Calculated properties

With HSE06, we obtain for monoclinic Ba$_4$SnSiO$_8$ in Pm, #6 (remark: doubtful: the cell and its end members may not have kept one structure) a ΔE$_{mix}$ vs. P21/m Ba$_2$SiO$_4$ and P21/m Ba$_2$SnO$_4$ of 29.49 meV/atom.